crystal  symmetry  case  method  remark  result
NbAs  I41md  free-standing 0.45 nm thick (112) film, 4 atomic layers, unlike faces with the top one Nb-terminated, 300 K, current along [11-1]  RPBE on rescaled r²SCAN geometries  not checked against measurements; gapped, so only thermal carriers conduct and the value is very unsure  Sharvin conductance per unit width 0.135 G₀/nm; ballistic conductance per unit cross-sectional area 0.0230 ×10¹⁵ S/m²; ballistic G/A as a fraction of the bulk value 0.721; ratio of electrical conductivity to that of the bulk for a common constant relaxation time 0.428
BH<sub>2</sub>OC(CH<sub>3</sub>)(CHC(CH<sub>3</sub>)(O))(a) → BHOC(CH<sub>3</sub>)(CHC(CH<sub>3</sub>)(O))(a) + H(a) on iridium(111)  -  -  rev-vdW-DF2  this method missed its lab check; the barrier may be far too high, as the path may not begin at the reactant's lowest pose; an earlier saddle may be higher  E<sub>a</sub> from the adsorbed reactant 0.33 eV; apparent activation energy relative to the gas-phase reactant -1.74 eV